| compound | symmetry | method | remark | conduction-band effective mass [m_e] |
|---|---|---|---|---|
| BaSrScSbO6 | Cm, monoclinic | GAM | doubtful | 0.60 |